First-principles data

Formula	System	Method	Remark	Result
V_Si near the HfO2/Si(001) interface	site coordinated to 4 Si in the Si layer, 4.6 Å below its upper (001) interface with HfO2 (interface 1)	TASK	one site in one model; the defect moves or rebonds away from this site; not converged with the cell's size; the same calculation in HSE06 missed its lab check	transition level above valence band of Si (0/-1) 0.77 eV
trivalent silicon defect bonded to three Si atoms near the interface of La-doped HfO2/SiO2 on Si(001)	depth 0.7 Å in the Si, upper (001) face against SiO2, interface 1	DFT-r2SCAN	one site in one model; the same calculation in HSE06 failed its lab check	transition level above valence band of Si (0/-1) 0.62 eV
missing Si atom near the interface of SiO2 with Si(001) (model 3)	0.6 Å from interface 2 into the Si, bonds to 2 O and 2 Si	DFT-HSE06	one site in one model; one charge is only metastable; includes a wider rearrangement of the stack; not converged with the cell's size; this method missed its lab check	transition level above valence band of Si (+2/+1) -1.09 eV; transition level below conduction band of Si (+2/+1) 2.21 eV; transition level above valence band of amorphous SiO2 (+2/+1) 3.06 eV; transition level below conduction band of amorphous SiO2 (+2/+1) 4.41 eV; transition level above valence band of Si (0/-1) 1.83 eV; transition level below conduction band of Si (0/-1) -0.71 eV
vacant N site near the junction of Si4O5N2 with the (001) surface of Si	interface 2, depth 1.0 Å into a-Si4O5N2, 3 silicon neighbors	DFT-HSE06	one site in one model; one charge is only metastable; the defect moves or rebonds away from this site; this method missed its lab check	transition level above valence band of Si (0/-1) 1.26 eV; transition level below conduction band of Si (0/-1) -0.13 eV; transition level above valence band of amorphous Si4O5N2 (0/-1) 3.50 eV; transition level below conduction band of amorphous Si4O5N2 (0/-1) 2.50 eV
vacant N site near the junction of Si3N4 with the (111) surface of Si	interface 2, depth 5.1 Å into a-Si3N4, 3 silicon neighbors	TASK	one site in one model; one charge is only metastable; not converged with the cell's size; the same calculation in HSE06 missed its lab check	transition level above valence band of Si (+1/0) 1.57 eV
•Si≡Si_3 centre near the interface of Si(001)/SiO2/Hf0.5Zr0.5O2	depth 0.6 Å in the Si, upper (001) face against SiO2, interface 1	DFT-HSE06	one site in one model; one charge is only metastable; this method failed its lab check	transition level above valence band of Si (+1/0) -0.01 eV; transition level below conduction band of Si (+1/0) 1.13 eV; transition level above valence band of amorphous SiO2 (+1/0) 3.96 eV; transition level below conduction band of amorphous SiO2 (+1/0) 3.51 eV; transition level above valence band of amorphous Hf0.5Zr0.5O2 (+1/0) 3.10 eV; transition level below conduction band of amorphous Hf0.5Zr0.5O2 (+1/0) 2.21 eV
vacant O site near the junction of Al2O3 with the (001) surface of Si	amorphous Al2O3 side, 1.4 Å from Si/Al2O3 interface 1 at the upper Si(001) face, site with 2 Al and 1 Si as bonded neighbors	TASK	one site in one model; one charge is only metastable; a lower structure may be missing; the same calculation in HSE06 missed its lab check	transition level above valence band of Si (+2/+1) -0.25 eV
an N dangling bond (backed by two Si) near the interface of Si2N2O on Si(001)	0.4 Å into the amorphous Si2N2O from interface 1	HISS	one site in one model; the defect moves or rebonds away from this site; the same calculation in HSE06 missed its lab check	transition level above valence band of Si (+1/0) 0.73 eV